TASK predicts that an O vacancy with added 2 H near the interface of amorphous SiO2 on amorphous InGaZnO4 (0.8 Å into the amorphous InGaZnO4 from interface 1) (remark: one site in one model; a metastable level in HSE06; the passivant doesn't stay bonded at the defect; the same calculation in HSE06 missed its lab check) has a Fermi level above the amorphous InGaZnO4 VBM at which charge states +3 and +2 have equal formation energy of 0.19 eV.
HISS predicts that O vacancy near the amorphous Al2O3/amorphous InGaZnO4 interface (5.1 Å deep in a-Al2O3, measured from interface 1) (remark: one site in one model; one charge is only metastable; the same calculation in HSE06 missed its lab check) has a Fermi level above the amorphous InGaZnO4 VBM at which charge states +1 and 0 have equal formation energy of 4.06 eV.